TASK gives a regular Si-Si bond with added H and Cl near the interface of SiO2 on Si(001) (model 2) (1.9 Å into the Si from interface 1) (remark: one site in one model; one charge is only metastable; the same calculation in HSE06 missed its lab check) a transition level above valence band of Si (+2/+1) of -0.56 eV, a transition level above valence band of Si (+2/0) of -1.22 eV and a transition level above valence band of Si (+1/0) of -1.89 eV.